calcium aluminum oxide (Ca3Al2O6) (I4/mmm, tetragonal) was studied in derived from r²SCAN and from AFQMC on cohesion (with the RPA's size correction), where its AFQMC cohesive energy density equals 0.514 eV/Å³. phenacite-type MoLi2O4 was studied in r²SCAN+U, where its magnetization M equals 0.00 μ_B/atom. intermetallic Hf4NbSn3 (P-31m, trigonal) was studied in r2SCAN, where its formation energy from the elements equals -0.42 eV/atom. Sc2Ru (I4/mcm) was studied in r²SCAN+DMFT at 600 K with a fixed double counting, paramagnetic, where its band gap of the paramagnetic state from DMFT equals 0.0 eV, its m*/m_DFT from DMFT equals 1.00, its electronic specific heat coefficient γ per formula unit from dynamical mean-field theory equals 4.2 mJ/(mol K²), its largest instantaneous local magnetic moment along one axis from DMFT equals 1.40 μ_B and its largest persistent on-site moment along one axis in the paramagnetic DMFT solution equals 0.00 μ_B. Within r2SCAN, Ba3P2S8 (P-3m1, trigonal) is found to have a compression modulus of 37 GPa. Al2CTe (I-42d, tetragonal) was studied in r2SCAN, where its compression modulus equals 96 GPa. CeRhGe (Pnma) was studied in r2SCAN, where its formation energy from the elements equals -0.95 eV/atom. CaSn4Te5 (I4/mmm) was studied in HSE06, where its calculated band gap equals 0.53 eV. Within r2SCAN, a (013)-oriented intermetallic Ti5Sn surface (P21/m, monoclinic) is found to have a WF of 4.13 eV. Within r2SCAN, Al2Mg2Te2S3 (P-3m1, trigonal) is found to have a magnetization M of 0.00 μ_B/atom. Within r2SCAN, Ti8Sb (I4/mmm) is found to have a formation energy from the elements of -0.15 eV/atom. Within r2SCAN, strontium zinc nitride (SrZn2N2) (P-3m1, trigonal) (gap: own, wavelength: 589, thickness: 500) is found to have a calculated optical absorption edge minus bandgap of 0.03 eV, a calculated Kane energy E_P of the lowest direct interband transition of 4.44 eV, a refractive index n (λ = 589 nm) of 2.76 and a birefringence at a wavelength of 589 nm of 0.080.